First-principles data

[WC] tetragonal SnSiO₄ (space group P4̄2₁m), Ge atom occupying a Sn lattice site, 1 in 4 (remark: doubtful: it includes the strain energy of another functional's geometry): substitution energy = -0.19 eV
[DFT-PBE] trigonal Sr₂In₂GaPb (space group P3m1), Au atom occupying a Ga lattice site, 1 in 4: substitution energy = -1.00 eV
[MACE-MPA-0 (machine-learned potential)] trigonal Mg₂ZnO₃ (space group P3m1), In atom occupying a Zn lattice site (site 1 of 2), 1 in 6: substitution energy = 0.89 eV
[MACE-MPA-0 (machine-learned potential)] hexagonal MoB₂ (space group P6₃/mmc), N atom occupying a B lattice site (site 2 of 3), 1 in 32: substitution energy = 2.66 eV
[DFT-r2SCAN] Bi2S3, Sb substituting for S (3-fold site) in a sheet, 1 in 18: substitution energy = 1.75 eV
[MACE-MPA-0 (machine-learned potential)] tetragonal Be₂SiGeAs₄ (space group I4̄), Sb atom occupying a Si lattice site, 1 in 5: substitution energy = 0.83 eV
[DFT (LDA)] rock-salt AlAs (space group Fm3̄m), Si atom occupying an As lattice site, 1 in 27 (remark: doubtful: it includes the strain energy of another functional's geometry): substitution energy = 1.31 eV
[DFT-PBEsol] CoNiSi4 (space group Pmmn), Ga substituting for Si (10-fold site), 1 in 16: substitution energy = 0.53 eV
[DFT-PBEsol] Hg5In2Te8 (space group I-4m2), Ga substituting for Hg (site 1 of 2), 1 in 10 (remark: doubtful): substitution energy = -0.13 eV
[PET-OMAD-S (machine-learned potential)] Mg3Zn5O8 (space group P3m1), La substituting for Mg (site 1 of 3), 1 in 9: substitution energy = 1.29 eV
[DFT-PBE] rhombohedral Al₃GaO₆ (space group R3), Pb atom occupying an Al lattice site (site 2 of 3), 1 in 12: substitution energy = 8.02 eV
[rev-vdW-DF2] monoclinic W₄SeTe₇ (space group Pm), Mo atom occupying a W lattice site (site 1 of 4), 1 in 8: substitution energy = -0.57 eV